Calculated properties

At the DFT-PBEsol level, PbMgZnN2 [P2/c] (remark: doubtful: it includes the strain energy of another functional's geometry) shows a formation enthalpy of 0.0 eV/atom.
According to PET-MAD-S 1.6 (machine-learned potential), PbHgS$_2$ [R3m] has a formation enthalpy of -0.3 eV/atom.
According to DFT (LDA), PtNi$_3$GeSi$_3$ [Pm] (remark: doubtful: it includes the strain energy of another functional's geometry) has a formation enthalpy of -0.6 eV/atom.
According to PBE+D3(BJ), Na2SO [P31m] (remark: doubtful: it includes the strain energy of another functional's geometry) has a formation enthalpy of -1.1 eV/atom.
According to PW91, MgGeO$_3$ [C2/c] (remark: doubtful: it includes the strain energy of another functional's geometry) has a formation enthalpy of -2.1 eV/atom. Measurements on MgGeO3 (phase not stated) find a formation enthalpy of -2.5046 eV/atom (298 K).
According to PET-OMat-S (machine-learned potential), LaPd$_2$Ga$_3$ [P6/mmm] has a formation enthalpy of -0.8 eV/atom.
According to MACE-MPA-0 (machine-learned potential), ordered Zr$_{0.75}$Hf$_{0.25}$O$_2$ [R$\bar{3}$m] has a formation enthalpy of -3.5 eV/atom.
At the SevenNet-0 (machine-learned potential) level, Mn2FePt9 [P4/mmm] shows a formation enthalpy of -0.3 eV/atom.
According to DFT-PBE, Dy$_3$NiGaSe$_7$ [P6$_3$] has a formation enthalpy of -1.6 eV/atom.
At the DFT-r2SCAN level, NbSi$_3$C$_4$ [P3m1] shows a formation enthalpy of -0.2 eV/atom.
At the DFT-PBE level, CoPt$_3$Si$_8$ [R$\bar{3}$m] shows a formation enthalpy of -0.4 eV/atom.
At the SevenNet-0 (machine-learned potential) level, PbHfO2S [P4/mmm] shows a formation enthalpy of -2.0 eV/atom.